Computed values

r²SCAN with HSE06 band edges run on Cd₂SeTe (001)–CaSn₃ interface (remark: this method failed its lab check) finished: electron barrier = -0.37 eV, hole barrier = 1.47 eV
r²SCAN+rVV10 with HSE06 band edges run on Im-3m Nb(111) on P63/mmc MnTe(0001) (remark: this method failed a lab check: a barrier's change between two metals on one substrate) finished: electron barrier = 0.98 eV, hole barrier = 0.08 eV
r²SCAN with hybrid band edges run on Ta₀.₆Zn₀.₄O₁.₆₃N₀.₁₈/Ge (remark: a learned potential made the glass; this method failed its lab check) finished: electron barrier = 1.821 eV, hole barrier = 2.585 eV
r²SCAN+rVV10 with HSE06 band edges run on CuTe (001) (Pmmn)/BaTiO₃ (100) (Amm2) stack (remark: this method failed a lab check: a barrier's change between two metals on one substrate) finished: electron barrier = 2.82 eV, hole barrier = 0.70 eV
r²SCAN with HSE06 band edges run on Hf on AlP(110) (remark: this method failed a lab check: a barrier's change between two contacts on one III–V crystal; this method failed a lab check: a barrier's change between two nitrides or other such compounds on Si or Ge) finished: electron barrier = 0.41 eV, hole barrier = 1.85 eV
r²SCAN with HSE06 band edges run on AlP (001)–YSi interface (remark: this method failed a lab check: a barrier's change between two contacts on one III–V crystal; this method failed a lab check: a barrier's change between two nitrides or other such compounds on Si or Ge) finished: electron barrier = 0.29 eV, hole barrier = 1.97 eV
r²SCAN with HSE06 band edges run on ZnO (0001)–TaPt₃ interface (remark: this method failed its lab check) finished: electron barrier = -0.72 eV, hole barrier = 3.22 eV
r²SCAN with HSE06 band edges run on H-terminated diamond (111)–Ti₂N interface (remark: this method failed its lab check) finished: electron barrier = 4.77 eV, hole barrier = 0.53 eV
r²SCAN+rVV10 with HSE06 band edges run on Ir₂P (110) (Fm-3m)/BN (110) (F-43m) stack (remark: this method failed a lab check: a barrier's change between two metals on one substrate) finished: electron barrier = 3.25 eV, hole barrier = 2.54 eV
r²SCAN+rVV10 with HSE06 band edges run on Al (110) (Fm-3m)/Sc₂Te₃ (001) (Fddd) stack (remark: this method failed a lab check: a barrier's change between two metals on one substrate) finished: electron barrier = 0.17 eV, hole barrier = 0.16 eV
r2SCAN run on interfacial Ga on Si lattice sites at the Al(001)/Si(001) contact, 1.69 × 10¹⁴ atoms per square centimeter (remark: another sort of site lies lower; an idealized interface; this method failed its lab check) finished: electron barrier = 0.66 eV, hole barrier = 0.12 eV
r²SCAN with HSE06 band edges run on RhSi on Si(110), with segregated Pd (remark: this method failed its lab check) finished: electron barrier = 0.64 eV, hole barrier = 0.48 eV
r²SCAN+rVV10 with HSE06 band edges run on Cr (100) (Im-3m)/LiO (10-10) (P6₃/mmc) stack (remark: this method failed a lab check: a barrier's change between two metals on one substrate) finished: electron barrier = 2.66 eV, hole barrier = 1.70 eV
r²SCAN with HSE06 band edges run on β-Ga₂O₃ (100)–CoGa interface (remark: this method failed its lab check) finished: electron barrier = 1.10 eV, hole barrier = 3.08 eV
r²SCAN+rVV10 with HSE06 band edges run on Tm (10-11) (P6₃/mmc)/Ca₄Bi₂O (001) (I4/mmm) stack (remark: this method failed a lab check: a barrier's change between two metals on one substrate; 4f levels left out) finished: electron barrier = -0.03 eV, hole barrier = 0.95 eV
r²SCAN with HSE06 band edges run on In₂AsP (110)–Mg interface (remark: this method failed a lab check: a barrier's change between two contacts on one III–V crystal; this method failed a lab check: a barrier's change between two nitrides or other such compounds on Si or Ge) finished: electron barrier = -0.25 eV, hole barrier = 1.00 eV
r²SCAN with HSE06 band edges run on H-terminated diamond (111)–VNi₃ interface (remark: this method failed its lab check) finished: electron barrier = 4.61 eV, hole barrier = 0.69 eV
r²SCAN with HSE06 band edges run on 4H-SiC (000-1)–LaSe interface (remark: this method failed its lab check) finished: electron barrier = 2.88 eV, hole barrier = 0.26 eV
r²SCAN with hybrid band edges run on Sc₀.₈Zr₀.₂O₀.₉₇N₀.₄₂/4H-SiC (remark: a learned potential made the glass; this method failed a lab check: barrier for electrons) finished: electron barrier = -0.206 eV
r²SCAN with HSE06 band edges run on Si (111)–Y₃Si₅ interface, with W segregation (remark: this method failed its lab check) finished: electron barrier = 0.39 eV, hole barrier = 0.73 eV
r²SCAN+rVV10 with HSE06 band edges run on Cu₃Sn (001) (Pmmn)/AlGa₃N₄ (010) (Cm) [wurtzite (11-20)] stack (remark: this method failed a lab check: a barrier's change between two metals on one substrate) finished: electron barrier = 1.54 eV, hole barrier = 2.19 eV
r2SCAN run on zirconium substitution for titanium at the Ti₅Si₃(10-11)/Si(001) interface, 1.69 × 10¹⁴ atoms per square centimeter (remark: an idealized interface; this method failed its lab check) finished: electron barrier = 0.05 eV, hole barrier = 0.73 eV
r²SCAN with HSE06 band edges run on GaN (0001)–Ag₃Sb interface (remark: this method failed its lab check) finished: electron barrier = 0.69 eV, hole barrier = 2.47 eV
r²SCAN with HSE06 band edges run on H-terminated diamond (001)–YGa₆ interface (remark: this method failed its lab check) finished: electron barrier = 4.91 eV, hole barrier = 0.38 eV
r²SCAN with hybrid band edges run on amorphous Nb0.7Zr0.3O2.01N0.22 on GaN (remark: a learned potential made the glass; this method failed a lab check: barrier for electrons) finished: electron barrier = 0.388 eV
r²SCAN+rVV10 with HSE06 band edges run on HfW₂ (100) (Fd-3m)/Sb₂Se₃ (100) (Pnma) stack (remark: this method failed a lab check: a barrier's change between two metals on one substrate) finished: electron barrier = 0.63 eV, hole barrier = 0.71 eV
r²SCAN+rVV10 with HSE06 band edges run on Cs (100) (Im-3m)/GaTe (20-1) (C2/m) stack (remark: this method failed a lab check: a barrier's change between two metals on one substrate) finished: electron barrier = 0.55 eV, hole barrier = 1.10 eV
r²SCAN+rVV10 with HSE06 band edges run on P63/mmc Ru(10-10) on I4/mmm PbF4(001) (remark: this method failed a lab check: a barrier's change between two metals on one substrate) finished: electron barrier = 0.09 eV, hole barrier = 3.67 eV
r²SCAN with hybrid band edges run on P₀.₇Ga₀.₃O₁.₈₉N₀.₂₁/4H-SiC (remark: a learned potential made the glass; this method failed a lab check: barrier for electrons) finished: electron barrier = 3.363 eV
r²SCAN with HSE06 band edges run on CuZn on AlGaN2(0001) (remark: this method failed its lab check) finished: electron barrier = 1.71 eV, hole barrier = 2.47 eV
r²SCAN with HSE06 band edges run on InGaP₂ (001)–Rh interface (remark: this method failed a lab check: a barrier's change between two contacts on one III–V crystal; this method failed a lab check: a barrier's change between two nitrides or other such compounds on Si or Ge) finished: electron barrier = 0.93 eV, hole barrier = 0.81 eV
r²SCAN with HSE06 band edges run on AuGa on SiGe(001) (remark: this method failed its lab check) finished: electron barrier = 0.82 eV, hole barrier = 0.22 eV